Calculated properties

Q: What does r2SCAN+rVV10 give for the (1 0 -1) face of Ba2Sb3 (space group P2_1/c) (Sb-terminated, with 4 Sb beneath)?
A: The isotropic surface stress f (tensile positive) is 0.3 N/m.